Calculations on the Zn<sub>2</sub>CdTe<sub>3</sub>(11-20) surface (P3m1) (6.5-Å-thick slab) with PBE+D3 yield an ionization energy of 5.1 eV. With vdW-DF-C09, we obtain for the TiSiC<sub>2</sub>(11-20) surface (P3m1) (6.4-Å-thick slab) an ionization energy of 4.1 eV. Calculations on the (11-20) surface of LiBiO3 (R-3c) (8.1 Å film) with GGA-PBEsol yield an ionization energy of 7.2 eV. Calculations on the Si<sub>2</sub>N<sub>2</sub>O(010) surface (Cmc2<sub>1</sub>) (11.1-Å-thick slab) with vdW-DF-cx yield an ionization energy of 6.6 eV. Calculations on a 2D sheet of Bi<sub>2</sub>Te<sub>2</sub>Se (R-3m) (3-layer slab) with PBE+D3 yield an ionization energy of 5.0 eV. With LAK, we obtain for a (110)-oriented film of InN (roughly 11 Å in thickness, outermost In sites occupied by Sc) an ionization energy of 3.7 eV. With PBE+D3(BJ), we obtain for the rutile-type SiO<sub>2</sub>(110) surface (14.7-Å-thick slab) an ionization energy of 7.7 eV. As measured, SiO2 (amorphous) has an ionisation energy of 9.4 eV. With HSE, we obtain for a 2D sheet of As<sub>2</sub>Se<sub>3</sub> (P2<sub>1</sub>/c) (1 layer thick) an ionization energy of 5.8 eV. Calculations on the scheelite WSrO<sub>4</sub>(001) surface (11.8-Å-thick slab) with HSE06@PBE yield an ionization energy of 8.4 eV. With GGA-PBEsol, we obtain for the ZnCd<sub>2</sub>S<sub>3</sub>(11-20) surface (P3m1) (8.1-Å-thick slab) an ionization energy of 6.1 eV. Calculations on the cinnabar-type HgTe(10-10) surface (10.4-Å-thick slab) with GGA-PBEsol yield an ionization energy of 4.9 eV. When HgTe (F-43m) is measured, the ionisation energy is 5.5 eV (photoelectric threshold). With HSEsol, we obtain for the (111) surface of cubic Ag2O (Pn-3m) (8.1 Å film) an ionization energy of 5.8 eV. Calculations on the In<sub>3</sub>P<sub>2</sub>As(11-20) surface (P3m1) (4.2-Å-thick slab) with GGA-PBEsol yield an ionization energy of 5.3 eV. With PBE+D3(BJ), we obtain for a 2D sheet of In3TeSeS (Cm) (3 layers) (remark: doubtful) an ionization energy of 5.2 eV. With PBE+D3(BJ), we obtain for a 2D sheet of ordered SnS<sub>1.5</sub>Se<sub>0.5</sub> (Cm) (2-layer slab) (remark: doubtful) an ionization energy of 6.1 eV. Calculations on a 2D sheet of GaInSeTe (R3m) (2-layer slab) with revPBE+D3(BJ) (remark: doubtful) yield an ionization energy of 4.7 eV.